r²SCAN+rVV10 run on glassy WO₃, reaction W-O + HF → W-F + H-O of one molecule with one W-O bond, at one 1.71 Å bond picked for a low transition state, with the attacked W bonded to 5 O, and the leaving O to 1 W, at the transition state (remark: a learned potential made the glass; its cells are open ones, with large voids; the attacked bond doesn't fully break; a higher saddle may lie on the way) finished: QTAIM charge of the attacked W center = 2.97 e, Bader charge on the leaving O atom = -0.94 e, Bader charge on the F atom of the molecule = -0.78 e, net Bader charge on the transferring H = 0.73 e